Calculated properties

Calculations on clinopyroxene ZnSiO3 (no spin) with r2SCAN+U yield a density of 4.24 g/cm³. Measurements on ZnSiO3 (ilmenite, R-3) find a density of 5.253 g/cm³ (X-ray density, powder X-ray diffraction).
Calculations on PdV3Sb3 (P3, no. 143) with r2SCAN+rVV10 yield a net magnetic moment of 0.00 μB per atom.
With r2SCAN+rVV10, we obtain for GeV2S5 (C2/m) a largest atomic moment of 1.86 μB, a magnetisation of 0.00 T and a lead of parallel spins over the best other order of -46 meV per magnetic atom.
Calculations on NaSr2CrF8 (P21/c) with r2SCAN+U (remark: the magnetic order is undecided) yield a largest atomic moment of 2.39 μB, a magnetisation of 0.21 T and a lead of parallel spins over the best other order of 0.0 meV per magnetic atom.
With r2SCAN+U, we obtain for AuMnF3 (Pmma, no. 51) a formation energy of -1.96 eV per atom.
Calculations on Hf3Si (I-4, no. 82) with DFT (r2SCAN) yield a bulk modulus of 130 GPa.
Calculations on Mo2CsBr7 (I41/amd, no. 141) with r2SCAN+U+rVV10 yield a volume of 30.5 Å³ per atom.
Calculations on InFe3N (Pm-3m, no. 221) with DFT (r2SCAN) yield a density of 8.12 g/cm³, an energy above competing phases of 89 meV/atom, a cohesive energy of 4.22 eV/atom and a states at Fermi level of 0.17 per eV per atom.
With DFT (r2SCAN), we obtain for LiAg2VO4 (P42/mcm) a volume of 13.3 Å³ per atom.
Calculations on MgAgLaSe3 (Pnma, no. 62) with r2SCAN+rVV10 yield a formation energy of -1.47 eV per atom.
With DFT (r2SCAN), we obtain for In3ScO3 (P-3, no. 147) a volume of 16.6 Å³ per atom.
With vdW-DF3-opt2, we obtain for Al2MgSbAsSe4 (P3m1, no. 156) a formation energy of -0.74 eV per atom.
With DFT (r2SCAN), we obtain for the (110) surface of LiAl2H7 (C2/c) a surface energy of 0.54 J/m².
Calculations on MnCo2CuInSi (R3m) with DFT (r2SCAN) yield a formation energy of -0.20 eV per atom.
Calculations on Ti5NiN (P4/mmm) with DFT (r2SCAN) yield a density of 4.99 g/cm³, an energy above competing phases of 193 meV/atom, a cohesive energy of 5.26 eV/atom and a states at Fermi level of 0.64 per eV per atom.
With DFT (r2SCAN), we obtain for NiGe4 (P-1, no. 2) a density of 6.12 g/cm³, an energy above competing phases of 56 meV/atom, a cohesive energy of 4.08 eV/atom and a states at Fermi level of 0.15 per eV per atom.